DFT results

[transition-state theory with Eckart tunneling on ωB97M-V//ωB97X-D3(BJ)] gas-phase oxidative addition of CH₃OH to Pt(CH₂CHCH₂)₂ to form PtH(CH₂CHCH₂)₂(CH₃O) (remark: this method missed its lab check on rates; may be far slower at low pressure): log₁₀ reaction probability per collision (100 °C, high-pressure limit) = -31.4, log₁₀ reaction probability per collision (200 °C, high-pressure limit) = -25.7, log₁₀ reaction probability per collision (300 °C, high-pressure limit) = -22.0, log₁₀ reaction probability per collision (400 °C, high-pressure limit) = -19.4